Computed values

Formula & Space group & System & Functional & Result \\
\hline
PuOs2Ge2 & I4/mmm & - & hybrid DFT (HSE06) & net magnetic moment 1.06 μB per atom \\
Mg2PbCl6 & P-31m & (0001) in-plane biaxial strain of +1.5% & PET-OMAD-S (machine-learned potential) & energy relative to the unstrained cell 2.020 meV/atom; mean in-plane stress, positive in tension 0.859 GPa \\
SrPtSn2Ge & I4mm & - & hybrid DFT (HSE06) & elastic constant C33 125.0 GPa; elastic constant C44 35.99 GPa; Poisson's ratio (Hill average) 0.294; longitudinal speed of sound in a polycrystal 3.882 km/s; transverse speed of sound in a polycrystal 2.095 km/s; elastic Debye temperature 241.2 K \\
Ca4As2HBr & R-3m & - & rMS-RPBEl & formation energy -1.17 eV per atom \\